Calculations on substitutional Pt on the Ni site (Pt(Ni)) in PdCo2NiGe2 (P3m1) (1-in-6 replacement) with r2SCAN (remark: doubtful: the cells may differ in a second way, such as a distortion that only some of them made, so their differences needn't come from the stated change) yield a substitution energy of -0.89 eV.